DFT results

[PBEsol on rescaled r²SCAN geometries] Cu (copper) (space group Fm-3m), interstitial H paired with Al substituting for Cu, 108-site supercell, pair separation 3.14 Å, 3 common host neighbors, H coordinated by 6 Cu (remark: not checked against measurements): binding energy (positive for attraction) = -0.012 eV
[DFT (r2SCAN)] Mo (molybdenum) (space group Im-3m), F_Mo–O_i pair (with F off-center), 108-site cell, pair separation 2.43 Å, no common host neighbours, F with 5 and O with 5 Mo neighbours (remark: not checked against measurements; may include binding to the vacancy beside F; the interaction reaches far, so further shells and periodic images may matter): binding energy (positive for attraction) = 2.653 eV